Calculated properties

formula; symmetry; system; theory; remark; valence band maximum below the vacuum level [eV]
BaLa2SnO6; P21/c; (001) surface, 13.1 Å film; HISS; -; 5.0
Mg2HgZnSe4; I-42m; (100) surface, 5.9 Å film; HSEsol; -; 6.3
HfTeSe4; C2/m, no. 12; sheet, 3-layer; r2SCAN; -; 5.6
AcBr2I(010) surface; Cmcm, no. 63; 12.2 Å thin film; PBEsol; -; 6.4
Mg2ZrO4; C2/m; (010) surface, 5.0 Å film; r2SCAN; -; 3.9
YTOS(101) surface; I4/mmm, no. 139; 3.7 Å thin film; HISS; -; 6.8
AsSeCl; P3m1, no. 156; sheet, 1-layer; rSCAN; doubtful; 5.9
CaLaPTe(11-20) surface; R3m, no. 160; 19.5 Å thin film; mBEEF; -; 4.3